DFT results

[ωB97M-V//ωB97X-D3(BJ)] gaseous MoHF3, name: trifluorohydridomolybdenum: lowest-energy spin multiplicity = 3
[r2SCAN with HSE06 band edges] alpha-aluminum fluoride, Si in an interstitial position (remark: a lower state may be missing; an unsure finite-size correction; the host's gap may be too narrow): (0/+2) transition level above the valence band = 6.34 eV, (0/+2) transition level below the conduction band = 4.18 eV
[r2SCAN on r2SCAN+rVV10 geometries] proton bound to O at the 180° domain wall on (11-20) in R3c LiNbO3, Y-type domain wall, defect charge +1, position (0.625, 0.875, 0.25) referred to the paraelectric parent's rhombohedral cell, one defect per 82 Å² in the wall plane (remark: not checked against measurements; uncorrected for its images' field, which can attract the wall): trapping energy of the defect at the domain wall, positive if attractive = 0.108 eV, absolute difference in defect energy between the two domains = 0.017 eV
[scalar-relativistic r2SCAN] isolated Br⁰–Pb⁰ atom pair, μ < 0 if Pb is δ−, lowest-energy electronic solution found: dipole moment at a separation of 2.4 Å = 2.02 D
[harmonic transition-state theory on rev-vdW-DF2] CNH* → CN* + H* on the Si-terminated NiSi₂(111) surface (remark: this method missed its lab check on barriers): 200 °C forward rate constant, log10(k/s⁻¹) = 8.3, 300 °C forward rate constant, log10(k/s⁻¹) = 9.3, 400 °C forward rate constant, log10(k/s⁻¹) = 10.0, base-10 logarithm of the per-site reverse rate constant in s⁻¹ at 300 °C and unit coverages = 4.2
[r2SCAN with semicore states] low-density a-InGaZnO₄ (ρ = 4.75 g/cm³), O atom (bonded to 2 In, 1 Ga and 1 Zn at 1.91 to 2.60 Å), defect-free quenched configuration #7 (remark: such values missed their lab check; a learned potential made the glass): C_Q (e²qQ/h) of ¹⁷O = 5.05 MHz
[ωB97M-V without VV10//ωB97X-D3(BJ)] gaseous Mo(iPrCp)2H2, name: dihydridobis(isopropylcyclopentadienyl)molybdenum: dipole moment = 1.10 D
[HSE06 hybrid DFT] a-SiO₂/a-InGaZnO₄ stack (model 2), Si atom (bonded to 4 O at 1.59 to 1.63 Å; 6.2 Å into the amorphous SiO2 from the interface) in a stack (remark: one small model of the interface): ground-state IAO charge of Si = 1.84 e